DFT results

Task: estimate the DFT (PBEsol) result for Si substituting for Al at the Σ5 (210)[001] symmetric tilt grain boundary in L12 Al3Sc (0.89 solute atoms per nm²) (remark: not checked against measurements).
Answer: segregation energy from the same sort of site in bulk Al3Sc (negative if bound) (most stable site) -0.46 eV